Calculated properties

Formula; Space group; System; Method; Remark; Result
CsInVCl6 (cesium indium vanadium chloride); No. 149; ↑↑↓↓ spin order; PBEsol; -; "largest spin moment on one atom 2.458 μB; energy relative to the parallel start 0.001 meV per V atom"
FeZnZr2O6; R3; -; r2SCAN; -; largest spin moment on one atom 3.665 μB
Rb2MnH4 (rubidium manganese hydride); No. 139; -; HSE06; not the ground state; largest spin moment on one atom 3.879 μB
PbMnWO6 (lead manganese tungsten oxide); No. 149; constrained to the BaMnWO6 lattice; BEEF-vdW; -; largest spin moment on one atom 2.795 μB
Eu2GeN2O2; No. 164; -; HSE06; -; largest spin moment on one atom 5.904 μB
CsKRhF6 (cesium potassium rhodium fluoride); No. 156; sheared by +4.5% between the [0001] and [1-100] axes; HSE06; -; largest spin moment on one atom 0.805 μB
Pb3ZrTiRuO9; Amm2; -; HISS; -; largest spin moment on one atom 1.356 μB
FeCuC5N6O; No. 107; +0.8% isotropic strain within the (110) plane; MS1; -; largest spin moment on one atom 0.746 μB